Relaxed structures from a DFT study of a Si vacancy near the interface of HfO2/SiO2 on Si(110)

They can include metastable forms and reference structures, such as a clean host or a free molecule. Learned potentials proposed many of the starting structures, and made any amorphous part.

A periodic cell (H4Hf34O130Si121, charge -3, net moment 1 μB), relaxed in r2SCAN:
289
Lattice="10.8885 0 0 0 11.549 0 -0.6497 0.8591 35.8661" pbc="T T T"
Si 2.403 5.851 0.195
Si 8.026 5.998 0.306
Si 1.177 7.908 0.341
Si 6.714 7.975 0.297
Si 2.547 9.864 0.273
Si 6.762 3.96 0.381
Si 7.911 10.039 0.372
Si 6.497 0.378 0.545
Si 8.107 2.046 0.547
Si 2.594 2.133 0.491
Si 1.233 0.225 0.598
Si 1.109 3.937 0.56
Si 3.923 5.96 2.114
Si 5.302 7.908 2.219
Si 5.354 4.064 2.308
Si 9.335 5.975 2.303
Si 10.727 7.913 2.312
Si 3.878 9.8 2.256
Si 9.33 9.853 2.304
Si 5.181 0.203 2.423
Si 3.926 2.176 2.407
Si 10.774 0.167 2.502
Si 9.434 2.092 2.452
Si 10.698 4.049 2.472
Si 2.591 5.981 4.156
Si 8.001 5.99 4.245
Si 1.185 7.889 4.248
Si 6.611 7.893 4.203
Si 2.563 9.797 4.245
Si 6.633 0.179 4.274
Si 7.987 2.109 4.3
Si 2.54 2.15 4.31
Si 1.2 4.083 4.344
Si 6.654 4.061 4.271
Si 7.997 9.806 4.253
Si 1.232 0.184 4.386
Si 3.916 5.972 6.142
Si 5.279 7.894 6.147
Si 5.278 0.191 6.19
Si 3.92 2.122 6.21
Si 9.359 2.113 6.228
Si 5.285 4.047 6.192
Si 9.347 5.984 6.18
Si 10.73 7.892 6.19
Si 3.92 9.813 6.186
Si 9.352 9.815 6.199
Si 10.732 0.188 6.286
Si 10.709 4.058 6.257
Si 6.627 0.196 8.115
Si 2.543 2.098 8.124
Si 6.643 4.03 8.124
Si 2.557 5.951 8.102
Si 7.976 5.981 8.092
Si 1.218 7.901 8.103
Si 6.607 7.904 8.086
Si 2.554 9.835 8.128
Si 7.998 9.82 8.14
Si 8.023 2.105 8.178
Si 1.196 4.03 8.177
Si 1.16 11.73 8.243
Si 9.434 5.982 9.932
Si -0.149 7.929 10.011
Si 5.197 7.888 9.983
Si 5.234 11.746 10.014
Si 3.855 2.12 10.072
Si 9.44 2.05 10.085
Si -0.171 4.037 10.109
Si 5.284 4.01 10.056
Si 3.893 5.922 10.065
Si 3.853 9.84 10.11
Si 9.391 9.867 10.052
Si -0.058 11.715 10.287
Si 6.713 7.848 11.747
Si 6.88 3.981 11.821
Si 8.09 5.967 11.806
Si 2.341 2.136 11.913
Si 1.233 7.885 11.916
Si 6.651 11.755 11.869
Si 8.129 2.015 12.027
Si 2.513 5.938 12.017
Si 8.002 9.802 11.958
Si 2.468 9.885 12.078
Si 1.023 4.05 12.161
Si 1.109 11.78 12.575
Si 5.413 4.096 13.55
Si 5.131 0.414 13.631
Si 3.861 2.361 13.602
Si 5.426 7.958 13.647
Si 4.081 5.994 13.794
Si 9.295 5.968 13.802
Si -0.173 7.864 13.758
Si 4.135 9.853 13.758
Si 9.476 9.886 13.827
Si 9.306 1.593 14.088
Si 10.385 3.869 14.113
O 1.565 0.429 14.263
H 5.859 0.727 14.865
H 8.277 6.16 14.878
O 6.43 8.243 14.92
O 3.324 2.799 15.146
O 5.673 3.985 15.228
O 0.744 7.835 15.174
O 3.533 5.494 15.308
O 8.767 9.385 15.282
O 8.205 1.399 15.372
O 3.91 9.512 15.381
O 0.22 4.172 15.617
Si 4.141 4.051 15.849
Si 1.382 11.677 15.815
Si 7.284 9.195 15.894
O 0.492 10.328 15.998
O 6.765 10.725 16.106
Si 0.819 8.812 16.445
Si 7.563 0.522 16.58
O 2.769 11.421 16.645
O 0.671 1.285 16.677
Si 3.401 9.944 16.83
Si -0.122 4.425 17.156
O 2.26 8.833 17.195
O 7.182 8.453 17.32
O 4.081 3.936 17.443
O 9.436 5.343 17.371
O 6.499 1.372 17.502
O -0.247 8.382 17.574
O 8.743 11.585 17.592
O 1.093 5.184 17.938
O 10.442 3.077 17.994
O 4.447 9.966 18.073
Si 0.562 1.83 18.18
O 7.051 5.866 18.616
Si 8.641 5.733 18.697
O 1.941 2.294 18.928
Si 6.487 1.785 19.072
O 8.99 7.314 19.125
Hf 6.847 7.923 19.139
Si 10.445 8.08 19.124
O 0.004 0.794 19.335
O 7.273 3.156 19.305
Hf 3.599 3.696 19.325
Hf 9.135 11.131 19.44
Si 1.263 5.597 19.517
O 4.766 7.925 19.627
Si 4.204 9.5 19.62
O 4.978 2.038 19.726
O 2.847 5.61 19.8
O 0.642 7.082 19.756
O 7.688 9.613 19.835
O 7.257 0.615 19.947
O 10.338 9.439 19.991
O 8.961 4.975 20.092
O 2.711 9.787 20.118
O 0.555 4.51 20.468
O 4.993 4.753 20.497
Hf 6.969 4.523 20.708
O 5.21 10.15 20.708
Hf 1.49 1.434 21.006
O 6.67 6.707 20.987
O 2.935 2.948 21.107
Hf 4.476 6.628 21.361
O 9.035 11.279 21.484
Hf 6.919 10.766 21.553
O 3.136 12.023 21.801
Hf 4.526 2.074 21.918
Hf 10.09 4.795 21.931
O 6.376 3.029 22.043
O 3.087 7.952 22.006
O 0.726 11.115 21.961
O 9.556 7.353 22.06
Hf 2.492 10.012 22.115
Hf 10.004 9.416 22.203
O 8.023 5.03 22.526
O 7.815 9.182 22.532
O 5.651 11.999 22.596
O 9.517 3.007 22.759
O 3.435 5.577 22.798
Hf 7.716 7.116 22.781
O 1.137 2.126 22.889
O 0.573 5.577 23.021
O 0.941 8.757 22.958
Hf 10.195 0.932 23.092
O 5.604 7.412 23.083
Hf 1.824 7.001 23.464
O 3.799 2.873 23.721
Hf 7.613 2.931 23.701
O 8.254 1.016 23.788
O 3.804 10.01 23.754
O 9.777 10.505 23.837
O 6 4.701 24.442
Hf 4.034 4.79 24.503
Hf 4.997 11.691 24.54
Hf 4.9 8.503 24.596
O 6.323 10.141 24.594
Hf 1.923 2.267 24.728
O 8.352 6.773 24.745
O 6.089 1.869 24.799
O 3.351 7.145 24.866
O 0.213 1.116 25
O 3.163 0.751 25.267
O 2.096 4.269 25.264
Hf 8.316 10.592 25.334
O 0.684 6.822 25.4
O 7.98 3.528 25.634
Hf 7.178 5.454 25.989
O 5.893 7.088 26.001
O 9.783 9.292 25.996
Hf 9.802 7.401 26.119
O 8.851 12.076 26.459
O 3.916 5.402 26.64
O 4.529 9.238 26.59
O 5.302 11.797 26.629
Hf 6.505 2.343 26.718
Hf 1.772 5.656 26.776
O 1.617 2.031 26.903
O 7.408 9.814 27.011
Hf -0.103 12.072 27.003
O 4.433 2.547 27.188
O 8.6 6.156 27.323
Hf 3.282 0.78 27.395
O 6.258 4.28 27.386
Hf 4.468 7.336 27.431
O 1.75 10.831 27.371
O 0.159 4.68 27.574
O 2.447 7.535 27.617
Hf 5.779 10.197 27.877
O -0.156 7.461 28.011
Hf 1.129 9.047 28.256
Hf 4.425 4.172 28.392
O 6.821 1.678 28.534
O -0.434 1.762 28.455
O 2.48 4.528 28.458
O -0.496 10.463 28.474
Hf 1.052 3.024 28.692
O 5.382 8.497 28.92
Hf 9.79 5.689 28.958
O 4.912 6.058 29.013
O 4.327 11.425 29.012
O 2.633 1.807 29.281
O 8.034 11.3 29.636
O 8.273 4.628 29.719
Si 9.501 10.642 29.819
Si 7.315 1.17 29.967
O 0.21 4.338 30.13
O 1.727 8.978 30.082
O 4.685 3.286 30.31
O 9.184 9.176 30.329
Hf 4.115 1.124 30.577
O 8.358 2.192 30.639
Hf 5.363 7.219 30.608
O 9.756 6.744 30.651
O 6.046 0.918 30.93
O -0.497 11.479 30.876
O 7.229 7.521 31.048
Si 8.183 3.749 31.063
Si 8.789 7.896 31.205
O 3.99 8.391 31.357
Si 2.396 8.485 31.487
O 0.422 2.307 31.644
Si 0.06 3.897 31.697
Si 5.192 4.043 31.704
O 4.829 5.593 31.693
O 6.794 3.905 31.867
O 1.796 7.037 31.905
Si -0.233 0.892 32.13
O 9.397 4.091 32.108
O 3.294 11.771 32.124
O 1.111 4.653 32.665
O 2.01 9.5 32.676
O 4.434 3.115 32.826
O 9.002 8.338 32.752
O 9.281 1.112 32.95
Si 2.281 11.023 33.143
O 0.853 11.769 33.104
Si 1.289 6.194 33.179
O -0.185 6.618 33.66
Si 9.583 7.681 34.089
Si 8.97 1.154 34.53
Si 4.363 3.064 34.457
O 2.27 6.411 34.473
O 2.743 10.949 34.708
O 8.147 2.495 34.941
O 2.818 3.064 34.939
O 8.419 6.896 34.89
O 8.188 11.332 34.924
O 5.049 1.694 35.007
O 5.122 4.413 34.967
O -0.62 8.833 34.999
H 5.169 8.806 34.965
O -0.497 1.26 35.251
H -0.48 4.622 35.281

A periodic cell (H4Hf34O130Si121, charge -3, net moment 1 μB), relaxed in r2SCAN:
289
Lattice="10.8885 0 0 0 11.549 0 -0.6497 0.8591 35.8661" pbc="T T T"
Si 2.387 5.844 0.198
Si 8.013 5.989 0.317
Si 1.165 7.903 0.344
Si 6.697 7.962 0.303
Si 2.538 9.859 0.269
Si 6.747 3.954 0.397
Si 7.89 10.031 0.362
Si 6.476 0.372 0.54
Si 2.577 2.123 0.495
Si 1.217 0.212 0.608
Si 8.089 2.038 0.563
Si 1.094 3.928 0.563
Si 3.909 5.94 2.122
Si 5.289 7.888 2.226
Si 5.339 4.043 2.322
Si 9.328 5.957 2.311
Si 10.718 7.897 2.318
Si 3.866 9.781 2.259
Si 9.318 9.836 2.293
Si 5.168 0.186 2.425
Si 3.908 2.155 2.416
Si 10.764 0.148 2.518
Si 9.422 2.072 2.465
Si 10.687 4.029 2.48
Si 2.579 5.951 4.167
Si 6.603 7.864 4.207
Si 7.988 9.78 4.242
Si 6.625 0.154 4.277
Si 2.529 2.122 4.325
Si 7.981 2.083 4.317
Si 6.645 4.033 4.283
Si 7.994 5.962 4.254
Si 1.174 7.86 4.256
Si 2.554 9.768 4.253
Si 1.222 0.154 4.404
Si 1.188 4.053 4.354
Si 5.269 7.853 6.149
Si 5.272 0.158 6.197
Si 3.913 2.086 6.224
Si 5.28 4.008 6.205
Si 3.909 5.933 6.152
Si 9.335 5.943 6.194
Si 10.72 7.854 6.201
Si 3.917 9.777 6.192
Si 9.345 9.779 6.185
Si 10.724 0.151 6.308
Si 9.353 2.079 6.253
Si 10.708 4.023 6.275
Si 2.544 2.056 8.147
Si 6.621 3.968 8.149
Si 2.566 5.917 8.124
Si 7.961 5.921 8.107
Si 6.599 7.849 8.084
Si 1.218 7.858 8.11
Si 2.56 9.79 8.138
Si 7.976 9.768 8.106
Si 6.618 11.704 8.126
Si 8.024 2.057 8.207
Si 1.203 3.99 8.194
Si 1.169 11.689 8.259
Si 9.433 5.917 9.938
Si -0.152 7.863 10.011
Si 5.229 7.853 10.007
Si 9.384 9.805 9.986
Si 5.232 11.709 10.036
Si 3.802 2.05 10.133
Si 9.445 1.997 10.117
Si 5.25 3.946 10.082
Si -0.16 3.982 10.127
Si 3.908 5.884 10.094
Si 3.867 9.79 10.119
Si -0.076 11.632 10.288
Si 6.86 3.949 11.823
Si 8.095 5.925 11.815
Si 6.78 7.845 11.757
Si 1.237 7.773 11.92
Si 8.064 9.833 11.922
Si 6.664 11.754 11.884
Si 2.244 1.976 11.993
Si 8.141 2.017 12.067
Si 2.547 5.857 12.055
Si 2.474 9.762 12.076
Si 1.031 3.97 12.185
Si 0.975 11.507 12.652
Si 5.111 0.361 13.63
Si 3.818 2.305 13.628
Si 5.398 4.03 13.562
Si 5.515 7.944 13.662
Si 4.153 9.782 13.733
Si 9.691 9.98 13.67
Si 9.291 5.938 13.816
Si 4.134 5.965 13.836
Si -0.163 7.825 13.77
Si 10.382 3.843 14.119
Si 9.22 1.602 14.208
O 1.471 0.434 14.283
H 5.809 0.596 14.894
H 8.267 6.131 14.887
O 6.573 8.338 14.864
O 8.868 9.658 15.137
O 3.309 2.76 15.178
O 5.672 3.898 15.236
O 0.758 7.781 15.186
O 3.578 5.46 15.348
O 8.067 1.56 15.448
O 3.945 9.432 15.358
O 0.254 4.153 15.61
Si 7.442 9.293 15.829
Si 1.382 11.646 15.841
Si 4.152 3.997 15.883
O 0.519 10.278 15.989
O 6.825 10.761 16.169
Si 0.851 8.768 16.446
Si 7.549 0.596 16.639
O 2.812 11.377 16.584
O 0.699 1.2 16.79
Si 3.438 9.901 16.794
Si -0.063 4.433 17.148
O 7.402 8.476 17.233
O 2.296 8.799 17.185
O 9.49 5.342 17.37
O 4.1 3.888 17.48
O 6.448 1.376 17.56
O -0.214 8.363 17.584
O 8.785 11.71 17.617
O 1.149 5.206 17.918
O 10.514 3.097 18.008
O 4.492 9.929 18.031
Si 0.597 1.839 18.251
O 7.101 5.876 18.562
Si 8.686 5.726 18.69
O 2.004 2.265 18.976
Hf 6.903 7.925 19.026
Si 6.486 1.779 19.126
O 9.03 7.303 19.142
Si 10.484 8.073 19.138
O 7.302 3.141 19.346
Hf 3.697 3.65 19.389
Hf 9.148 11.15 19.444
O 0.007 0.888 19.474
Si 1.319 5.59 19.503
O 4.81 7.889 19.561
Si 4.22 9.454 19.572
O 5.001 2.021 19.778
O 2.893 5.592 19.816
O 0.684 7.072 19.764
O 7.731 9.608 19.762
O 7.289 0.596 19.948
O 10.374 9.446 19.99
O 8.991 4.963 20.087
O 2.72 9.751 20.053
O 0.595 4.49 20.435
O 5.05 4.786 20.491
Hf 7.004 4.517 20.732
O 5.209 10.091 20.68
Hf 1.653 1.434 21.009
O 6.728 6.71 20.956
O 3.001 2.931 21.181
Hf 4.503 6.64 21.331
Hf 6.917 10.714 21.498
O 9.055 11.298 21.497
O 3.194 11.971 21.673
Hf 10.126 4.71 21.897
O 3.09 7.966 21.954
O 0.73 11.187 21.955
O 6.38 3.074 22.089
O 9.589 7.382 22.054
Hf 2.499 9.989 22.058
Hf 4.568 2.062 22.169
Hf 10.003 9.416 22.182
O 8.093 5.013 22.544
O 7.845 9.175 22.504
O 9.487 2.879 22.619
O 5.807 11.962 22.55
Hf 7.744 7.12 22.744
O 1.05 2.115 22.809
O 3.415 5.627 22.763
O 0.954 8.783 22.906
O 0.558 5.544 23.007
O 5.619 7.44 23.047
Hf 10.174 0.874 23.192
Hf 1.811 7.005 23.415
Hf 7.624 2.92 23.71
O 3.786 10.032 23.702
O 3.671 3.053 23.797
O 8.297 1.014 23.939
O 9.786 10.483 23.855
O 5.949 4.781 24.44
Hf 3.988 4.928 24.533
Hf 4.923 11.722 24.463
Hf 4.931 8.545 24.562
O 6.326 10.131 24.563
O 6.028 1.936 24.712
Hf 1.887 2.365 24.724
O 8.329 6.796 24.731
O 3.335 7.178 24.811
O 0.173 1.165 25.005
O 3.094 0.831 25.257
O 2.021 4.362 25.301
O 0.662 6.874 25.357
Hf 8.279 10.605 25.355
O 7.932 3.564 25.619
Hf 7.138 5.496 25.971
O 5.86 7.142 25.988
O 9.736 9.301 26.024
Hf 9.776 7.414 26.096
O 8.853 12.068 26.499
O 4.497 9.299 26.553
O 5.255 11.888 26.588
Hf 6.39 2.389 26.675
O 3.854 5.488 26.664
Hf 1.705 5.739 26.802
O 1.567 2.102 26.883
O 7.361 9.874 27.028
Hf -0.133 12.108 27.034
O 4.358 2.627 27.177
O 8.561 6.202 27.316
Hf 3.233 0.846 27.365
O 6.194 4.331 27.361
Hf 4.441 7.409 27.423
O 1.713 10.881 27.369
O 0.104 4.709 27.567
O 2.43 7.626 27.595
Hf 5.712 10.269 27.846
O -0.135 7.448 27.977
Hf 1.094 9.09 28.249
Hf 4.373 4.248 28.397
O 6.805 1.742 28.479
O -0.451 1.788 28.492
O 2.429 4.61 28.484
O 10.364 10.488 28.491
Hf 1.013 3.084 28.684
O 5.332 8.575 28.917
Hf 9.741 5.728 28.952
O 4.891 6.125 29.006
O 4.28 11.489 28.982
O 2.597 1.871 29.266
O 8.019 11.374 29.616
O 8.216 4.691 29.727
Si 9.467 10.691 29.829
Si 7.286 1.237 29.921
O 0.157 4.382 30.125
O 1.685 9.004 30.076
O 4.645 3.345 30.307
O 9.115 9.24 30.356
Hf 4.073 1.178 30.558
O 8.315 2.253 30.624
O 9.721 6.807 30.628
Hf 5.325 7.278 30.605
O 6.007 0.979 30.872
O -0.519 11.51 30.888
Si 8.138 3.804 31.066
O 7.188 7.562 31.059
Si 8.748 7.94 31.211
O 3.95 8.443 31.36
Si 2.355 8.525 31.485
O 0.383 2.35 31.635
Si 0.019 3.937 31.691
Si 5.152 4.095 31.705
O 4.79 5.645 31.687
O 6.753 3.954 31.877
O 1.767 7.076 31.913
Si -0.255 0.933 32.133
O 9.359 4.139 32.108
O 3.274 11.807 32.113
O 1.086 4.682 32.65
O 1.959 9.548 32.663
O 4.403 3.156 32.827
O 8.973 8.35 32.764
O 9.261 1.148 32.957
Si 2.26 11.064 33.137
O 0.843 11.833 33.109
Si 1.268 6.216 33.178
O -0.207 6.63 33.664
Si 9.558 7.688 34.097
Si 8.945 1.154 34.535
Si 4.346 3.075 34.458
O 2.251 6.416 34.473
O 2.725 10.965 34.701
O 2.803 3.063 34.947
O 8.4 6.893 34.897
O 8.15 11.33 34.903
O 5.037 1.702 34.999
O 8.133 2.497 34.958
O 5.106 4.419 34.981
H 5.151 8.783 34.972
O 10.246 8.834 35.012
O -0.531 1.226 35.277
H -0.496 4.613 35.285

A periodic cell (H4Hf34O130Si121, charge -2), relaxed in r2SCAN:
289
Lattice="10.8885 0 0 0 11.549 0 -0.6497 0.8591 35.8661" pbc="T T T"
Si 2.412 5.829 0.175
Si 6.766 3.931 0.341
Si 8.03 5.969 0.268
Si 1.19 7.885 0.324
Si 6.717 7.943 0.259
Si 2.556 9.84 0.255
Si 7.915 10.005 0.33
Si 6.504 0.343 0.509
Si 8.107 2.018 0.514
Si 2.596 2.105 0.454
Si 1.116 3.912 0.519
Si 1.236 0.198 0.565
Si 3.932 5.93 2.083
Si 5.31 7.876 2.184
Si 3.891 9.769 2.226
Si 5.361 4.034 2.27
Si 9.341 5.944 2.265
Si 10.73 7.882 2.284
Si 9.335 9.821 2.262
Si 5.188 0.174 2.385
Si 3.933 2.147 2.365
Si 9.438 2.065 2.414
Si 10.703 4.02 2.43
Si 10.773 0.139 2.46
Si 2.597 5.949 4.12
Si 6.641 0.149 4.232
Si 6.66 4.032 4.234
Si 8.01 5.958 4.208
Si 1.194 7.856 4.214
Si 6.618 7.856 4.165
Si 2.571 9.761 4.205
Si 7.999 9.771 4.207
Si 1.246 0.151 4.328
Si 2.548 2.122 4.266
Si 7.99 2.08 4.26
Si 1.208 4.052 4.299
Si 5.28 0.16 6.14
Si 3.918 5.937 6.107
Si 9.361 5.95 6.141
Si 5.286 7.854 6.109
Si 3.933 9.774 6.139
Si 9.363 9.773 6.144
Si 10.73 0.153 6.203
Si 3.927 2.096 6.167
Si 9.366 2.085 6.184
Si 5.291 4.019 6.156
Si 10.717 4.026 6.209
Si 10.746 7.854 6.157
Si 6.62 7.851 8.045
Si 2.555 2.084 8.085
Si 8.021 2.082 8.126
Si 1.187 4 8.136
Si 6.652 4.007 8.087
Si 2.565 5.906 8.072
Si 7.997 5.944 8.055
Si 1.228 7.861 8.078
Si 2.579 9.787 8.081
Si 7.991 9.777 8.071
Si 1.198 11.693 8.115
Si 6.639 11.716 8.051
Si 9.414 5.95 9.93
Si 5.202 7.826 9.938
Si 5.247 11.729 9.939
Si 3.886 2.107 10.025
Si 5.337 3.969 10.046
Si 3.904 5.865 10.038
Si -0.149 7.886 9.986
Si 3.9 9.793 10.05
Si 9.364 9.803 9.991
Si 9.402 2.039 10.054
Si -0.182 4.005 10.07
Si -0.106 11.692 10.055
Si 2.346 2.065 11.84
Si 6.934 3.876 11.846
Si 8.069 5.914 11.821
Si 6.623 7.763 11.776
Si 7.858 9.743 11.821
Si 6.669 11.782 11.781
Si 1.25 7.893 11.889
Si 2.493 5.904 11.977
Si 2.468 9.92 11.958
Si 8.266 1.929 12.119
Si 1.044 3.994 12.102
Si 0.992 11.735 12.115
Si 5.398 4.053 13.525
Si 5.174 0.419 13.553
Si 3.834 2.314 13.567
Si -0.198 7.917 13.711
Si 5.269 7.95 13.667
Si 4.063 9.926 13.714
Si 4.03 5.933 13.773
Si 9.339 5.913 13.784
Si 9.15 9.716 13.764
O 9.401 11.288 14.049
Si 10.502 3.81 14.132
Si 9.538 1.361 14.459
H 5.966 0.745 14.746
H 8.349 6.106 14.89
O 6.152 8.208 15.037
O 3.297 2.729 15.122
O 5.638 3.922 15.211
O 0.641 8.126 15.153
O 8.57 9.119 15.211
O 3.491 5.42 15.291
O 0.055 1.083 15.43
O 3.774 9.772 15.353
O 8.266 1.454 15.565
O 0.393 4.288 15.579
Si 4.107 3.979 15.825
Si 7.112 9.15 15.907
O 6.739 10.727 16.052
Si 0.72 11.495 16.339
Si 0.643 9.136 16.401
O 2.366 11.586 16.513
Si 7.506 0.496 16.632
Si 3.186 10.187 16.769
Si 0.059 4.394 17.126
O 2.091 9.04 17.168
O 4.056 3.868 17.436
O 7.062 8.504 17.379
O 9.636 5.319 17.465
O 6.431 1.332 17.554
O 10.485 8.656 17.553
O 8.608 11.475 17.681
O -0.265 2.936 17.767
O 0.287 11.864 17.933
O 1.29 5.055 17.973
O 4.242 10.201 18.014
Si 0.457 1.794 18.608
O 7.155 5.907 18.62
Si 8.747 5.768 18.711
Si 6.504 1.802 19.101
O 1.958 2.18 19.086
O 9.061 7.356 19.14
Si 10.475 8.195 19.08
Hf 6.904 7.973 19.197
O 7.271 3.195 19.273
Hf 3.634 3.722 19.331
Si 1.335 5.667 19.494
Si 4.199 9.645 19.549
Hf 9.256 11.232 19.48
O 0.726 7.168 19.553
O 4.791 8.067 19.605
O 5.001 2.063 19.781
O 2.909 5.691 19.848
O 7.8 9.656 19.869
O 7.345 0.699 19.999
O -0.271 1.385 20.035
O 10.427 9.503 20.046
O 9.006 4.987 20.111
O 2.741 9.887 20.184
O 5.03 4.786 20.431
O 0.596 4.621 20.463
O 5.276 10.325 20.546
Hf 7.005 4.568 20.675
O 6.657 6.722 20.989
Hf 1.645 1.506 21.173
O 3.019 3.006 21.17
Hf 4.442 6.663 21.304
Hf 6.952 10.793 21.514
O 9.051 11.285 21.555
Hf 10.104 4.751 21.934
O 3.211 12.064 21.911
Hf 4.625 2.116 21.975
O 6.411 3.09 22.04
O 3.064 7.98 21.994
O 0.754 11.241 22.038
O 9.543 7.391 22.059
Hf 9.964 9.413 22.217
Hf 2.48 10.021 22.164
O 8.064 5.047 22.529
O 7.793 9.194 22.552
O 5.719 12.017 22.618
O 9.472 2.938 22.7
O 3.441 5.606 22.769
Hf 7.705 7.127 22.798
O 1.024 2.238 22.887
O 0.547 5.579 23.035
O 0.928 8.786 22.957
O 5.599 7.442 23.077
Hf 10.137 0.907 23.214
Hf 1.812 7.009 23.457
O 3.779 2.921 23.736
Hf 7.608 2.963 23.726
O 3.821 10.02 23.756
O 8.265 1.034 23.916
O 9.774 10.5 23.883
O 6.005 4.726 24.434
Hf 4.036 4.853 24.504
Hf 4.916 8.504 24.611
O 6.325 10.137 24.639
Hf 5.015 11.69 24.552
O 6.061 1.912 24.778
Hf 1.939 2.305 24.759
O 8.347 6.785 24.75
O 3.354 7.144 24.837
O 0.218 1.128 25.009
O 3.175 0.775 25.262
O 2.101 4.295 25.271
O 0.702 6.834 25.384
Hf 8.311 10.556 25.409
O 7.981 3.552 25.638
Hf 7.174 5.473 26.005
O 5.887 7.105 26.003
O 9.787 9.266 26.026
Hf 9.817 7.378 26.122
O 8.884 12.046 26.5
O 3.913 5.43 26.645
O 4.529 9.258 26.609
O 5.326 11.823 26.629
Hf 6.475 2.359 26.719
Hf 1.77 5.681 26.798
O 1.627 2.052 26.889
Hf -0.083 12.069 27.039
O 7.411 9.799 27.067
O 4.424 2.571 27.183
O 8.603 6.158 27.325
Hf 3.291 0.797 27.404
O 6.249 4.296 27.386
O 1.761 10.846 27.375
Hf 4.475 7.355 27.457
O 0.163 4.672 27.566
O 2.462 7.556 27.609
Hf 5.769 10.208 27.91
O -0.116 7.428 27.996
Hf 1.133 9.05 28.256
Hf 4.422 4.191 28.405
O 6.834 1.7 28.521
O -0.408 1.76 28.478
O 2.48 4.556 28.471
O -0.488 10.457 28.473
Hf 1.06 3.044 28.705
O 5.381 8.511 28.943
Hf 9.792 5.683 28.969
O 4.917 6.07 29.025
O 4.333 11.446 29.01
O 2.65 1.825 29.267
O 8.038 11.314 29.616
O 8.271 4.632 29.721
Si 9.497 10.638 29.814
Si 7.324 1.183 29.956
O 0.21 4.347 30.126
O 1.739 8.973 30.07
O 4.701 3.299 30.297
O 9.155 9.172 30.301
Hf 4.123 1.144 30.593
O 8.366 2.2 30.629
O 9.761 6.754 30.637
Hf 5.363 7.216 30.637
O 6.053 0.925 30.913
O -0.489 11.463 30.864
Si 8.187 3.752 31.068
O 7.231 7.506 31.057
Si 8.788 7.899 31.202
O 3.993 8.4 31.365
Si 2.397 8.48 31.485
O 0.424 2.303 31.605
Si 0.066 3.892 31.695
Si 5.198 4.04 31.706
O 4.826 5.587 31.704
O 6.799 3.907 31.871
O 1.807 7.024 31.88
Si -0.224 0.887 32.112
O 9.406 4.092 32.105
O 3.304 11.751 32.106
O 1.128 4.642 32.649
O 9.019 8.349 32.737
O 1.99 9.495 32.66
O 4.433 3.074 32.788
O 9.287 1.106 32.919
Si 2.287 11.013 33.133
O 0.871 11.781 33.083
Si 1.3 6.186 33.162
O -0.178 6.61 33.623
Si 9.593 7.671 34.071
Si 4.365 3.025 34.429
O 2.283 6.405 34.448
Si 8.969 1.128 34.501
O 2.754 10.931 34.689
O 8.15 2.471 34.908
O 2.819 3.029 34.898
O 5.127 4.378 34.923
O 8.424 6.875 34.85
H 5.17 8.773 34.927
O 8.183 11.303 34.874
O 5.055 1.656 34.967
O -0.609 8.815 34.983
O -0.498 1.219 35.22
H -0.469 4.604 35.235
